| Compound | Case | Method | Remark | Transition level above valence band of 4H-SiC (0/-1) [eV] |
|---|---|---|---|---|
| interstitial C near the interface of SiO2 on 4H-SiC(1-100) | 0.6 Å into the amorphous SiO2 from interface 2, bonded to 1 O + 1 Si at charge +2, bonded to 3 Si at charge -2 | HISS | one site in one model; includes a wider rearrangement of the stack; the same calculation in HSE06 missed its lab check | 3.18 |